Computed values

## clean (100) surface of TiN, reaction C6H9* + H2 → BuCCH + H* at a full inhibitor layer of 1-hexyne (bound by BuCCH → C6H9* + ½ H2; 5.6 per nm²), 1.78 nm² supercell, gas pressure 10 Pa
transition-state theory on rev-vdW-DF2//r²SCAN+rVV10 results
remark: r2SCAN+rVV10 missed its lab check on layers' densities and losses; may be too slow, as its settled product isn't used
log10 of the site-normalised net rate (s⁻¹) at 150 °C, parallel reactions not considered: -8.7
log10 of the site-normalised net rate (s⁻¹) at 250 °C, parallel reactions not considered: -5.5
log10 of the site-normalised net rate (s⁻¹) at 350 °C, parallel reactions not considered: -3.3
log10 of the site-normalised net rate (s⁻¹) at 450 °C, parallel reactions not considered: -1.8

## bare C54-TiSi2(001), reaction [C2H5O]* + Hf(NMe2)4 → NMe2* + [C2H5O]Hf(NMe2)3 (Hf(NMe2)4 = tetrakis(dimethylamido)hafnium) at a full inhibitor layer of ethanol (bound by EtOH → C2H5O* + H*; 5.1 per nm²), less one molecule per cell,, 1.57 nm² cell, gas at 10 Pa
transition-state theory on rev-vdW-DF2//r²SCAN+rVV10 results
remark: not checked against measurements; a lower path may exist; from a constrained structure, not a true saddle; other bonds change too; the slab has a lower form; with estimated vibrations
log10 of the site-normalised net rate (s⁻¹) at 150 °C, parallel reactions not considered: -21.8
log10 of the site-normalised net rate (s⁻¹) at 250 °C, parallel reactions not considered: -19.0
log10 of the site-normalised net rate (s⁻¹) at 350 °C, parallel reactions not considered: -17.1

## Ru(0001) (clean surface), reaction Hf(NMe2)4 → C8H23HfN4* + H* (by C-H scission; Hf(NMe2)4 = tetrakis(dimethylamido)hafnium) at a full inhibitor layer of benzenethiol (bound by PhSH → C6H5S* + ½ H2; 1.9 per nm²), 1.57 nm² supercell, gas pressure 10 Pa
transition-state theory on optB88-vdW//r²SCAN+rVV10 results
remark: not checked against measurements; assumes that the H is carried off; the inhibitors move aside, over an unknown barrier; with estimated vibrations
log10 of the site-normalised net rate (s⁻¹) at 150 °C, parallel reactions not considered: -2.2
log10 of the site-normalised net rate (s⁻¹) at 250 °C, parallel reactions not considered: -3.0
log10 of the site-normalised net rate (s⁻¹) at 350 °C, parallel reactions not considered: -3.6

## bare Mo(110), reaction C8H18O3P* + H2 → OctPO3H2 + H* at a full inhibitor layer of octylphosphonic acid (bound by OctPO3H2 → PC8H18O3* + ½ H2; 5.9 per nm²), 1.54 nm² cell, gas at 10 Pa
transition-state theory on rev-vdW-DF2//r²SCAN+rVV10 results
remark: r2SCAN+rVV10 missed its lab check on layers' densities and losses; other bonds change too; the loss may only thin the layer
log10 of the site-normalised net rate (s⁻¹) at 150 °C, parallel reactions not considered: -12.0
log10 of the site-normalised net rate (s⁻¹) at 250 °C, parallel reactions not considered: -9.2
log10 of the site-normalised net rate (s⁻¹) at 350 °C, parallel reactions not considered: -7.2
log10 of the site-normalised net rate (s⁻¹) at 450 °C, parallel reactions not considered: -5.8

## HfO2(-111) (monoclinic, hydroxylated, terminal OH 2.3/nm², bridging OH 2.3/nm²), reaction C4H9S* + H* → BuSH at a full inhibitor layer of butanethiol (bound by BuSH + OH* → C4H9S* + H2O; 3.8 per nm²), in-plane cell area 1.31 nm²
transition-state theory on r²SCAN+rVV10 results
remark: this method missed its lab check on layers' densities and losses; the loss may only thin the layer; the saddle may be that of another motion
log10 of the site-normalised net rate (s⁻¹) at 150 °C, parallel reactions not considered: -3.0
log10 of the site-normalised net rate (s⁻¹) at 250 °C, parallel reactions not considered: 1.1
log10 of the site-normalised net rate (s⁻¹) at 350 °C, parallel reactions not considered: 3.8
log10 of the site-normalised net rate (s⁻¹) at 450 °C, parallel reactions not considered: 5.8

## W(110) (clean surface), reaction [C11H26NSi]* + HfCp(NMe2)3 → NMe2* + [C11H26NSi]Hf(C5H5)(NMe2)2* (HfCp(NMe2)3 = (cyclopentadienyl)tris(dimethylamido)hafnium) at a full inhibitor layer of (dimethylamino)dimethyl(octyl)silane (bound by SiMe2(nOct)(NMe2) → SiC11H26N* + CH3*; 1.3 per nm²), 1.48 nm² supercell, gas pressure 10 Pa
transition-state theory on rev-vdW-DF2//r²SCAN+rVV10 results
remark: not checked against measurements; from a constrained structure, not a true saddle; the final products' energy is unknown; with estimated vibrations
log10 of the site-normalised net rate (s⁻¹) at 150 °C, parallel reactions not considered: -50.7
log10 of the site-normalised net rate (s⁻¹) at 250 °C, parallel reactions not considered: -42.4
log10 of the site-normalised net rate (s⁻¹) at 350 °C, parallel reactions not considered: -36.7

## α-cristobalite SiO2(101) surface with 4.9 Cl atoms per nm², reaction Cl* + Hf(MeCp)2Me(OMe) → Me* + Hf(MeCp)2Cl(OMe) (Hf(MeCp)2Me(OMe) = methoxo(methyl)bis(methylcyclopentadienyl)hafnium), 1.63 nm² supercell, gas pressure 10 Pa
transition-state theory on HSE06-D3(BJ)//r²SCAN+rVV10 results
remark: r2SCAN+rVV10 missed its lab check on sticking probabilities; a higher saddle may lie on the way; with estimated vibrations
log10 of the site-normalised net rate (s⁻¹) at 150 °C, parallel reactions not considered: -10.6
log10 of the site-normalised net rate (s⁻¹) at 250 °C, parallel reactions not considered: -9.6
log10 of the site-normalised net rate (s⁻¹) at 350 °C, parallel reactions not considered: -8.8
log10 of the site-normalised net rate (s⁻¹) at 450 °C, parallel reactions not considered: -8.3

## Ru(0001) surface covered by disordered RuO2 with 3.8 OH/nm² (Ru native-oxide model), reaction Hf(NMe2)4 → C8H23HfN4* + H* (by C-H scission; Hf(NMe2)4 = tetrakis(dimethylamido)hafnium) at a full inhibitor layer of butanethiol (bound by BuSH + OH* → C4H9S* + H2O; 3.8 per nm²), 1.57 nm² supercell, gas pressure 10 Pa
transition-state theory on rev-vdW-DF2//r²SCAN+rVV10 results
remark: not checked against measurements; an unconfirmed saddle; its electronic state is in doubt; one patch of a glass that a learned potential made; the product can fall back, so it assumes a further step that takes 1 s; with estimated vibrations
log10 of the site-normalised net rate (s⁻¹) at 150 °C, parallel reactions not considered: -23.7
log10 of the site-normalised net rate (s⁻¹) at 250 °C, parallel reactions not considered: -22.7
log10 of the site-normalised net rate (s⁻¹) at 350 °C, parallel reactions not considered: -22.0